Computed values

r²SCAN+rVV10 run on Fm-3m K2PtCl6(100) on Pmn21 Cu2CdSiSe4(110) finished: work of separation = 0.22 J m-2, shortest distance across the interface = 2.68 angstrom, interface dipole (ID) = -1.12 eV
r²SCAN+rVV10 run on tetragonal Ag2BaGeS4(110) deposited on monoclinic Zn2V2O7(021) finished: work of separation = 0.82 J m-2, shortest distance across the interface = 2.26 angstrom, interface dipole (ID) = -0.93 eV
r²SCAN+rVV10 run on α-Ti3AlC2(0001) deposited on trigonal CaMg2Bi2(0001) (remark: this method failed a lab check: work of separation) finished: work of separation = 2.20 J m-2
r²SCAN+rVV10 run on I4/mcm Hf2Si(101) on P63mc GaN(10-10) (remark: this method failed a lab check: work of separation) finished: work of separation = 2.94 J m-2
r²SCAN+rVV10 run on orthorhombic P2O5(100) deposited on tetragonal Cu2CdSiTe4(110) finished: work of separation = 0.23 J m-2, shortest distance across the interface = 2.13 angstrom, interface dipole (ID) = -0.45 eV
r²SCAN+rVV10 run on tetragonal BaTe3(001) deposited on tetragonal Ba2ZnN2(001) finished: work of separation = 0.85 J m-2, shortest distance across the interface = 2.12 angstrom, interface dipole (ID) = 3.00 eV
r²SCAN+rVV10 run on TiO2(110) [P4_2/mnm] deposited on orthorhombic YBO3(100) finished: work of separation = 1.35 J m-2, shortest distance across the interface = 1.83 angstrom, interface dipole (ID) = 1.27 eV
r²SCAN+rVV10 run on Pnma GeS(001) on Pm-3m BaSnO3(110) finished: work of separation = 0.68 J m-2, shortest distance across the interface = 1.83 angstrom, interface dipole (ID) = -0.49 eV
r²SCAN+rVV10 run on P-6m2 TaN(10-10) on I4/m Ga2Te5(121) (remark: this method failed a lab check: work of separation) finished: work of separation = 0.56 J m-2
r²SCAN+rVV10 run on Ba(110) on a W2C(111) substrate finished: work of separation = 2.18 J m-2, Wad (capped at 2γ_metal) = 0.80 J m-2, equilibrium wetting angle θeq = 0 deg, interfacial separation = 1.94 angstrom
r²SCAN+rVV10 run on orthorhombic LaBO3(011) deposited on palmierite-type Ba3P2O8(0001) finished: work of separation = 1.06 J m-2, shortest distance across the interface = 2.56 angstrom, interface dipole (ID) = 0.33 eV
r²SCAN+rVV10 run on Be(0001) on B-ended MoB2(0001) (rhombohedral MoB2 structure) finished: work of separation = 2.78 J m-2, Wad (capped at 2γ_metal) = 2.78 J m-2, equilibrium wetting angle θeq = 67 deg, interfacial separation = 1.67 angstrom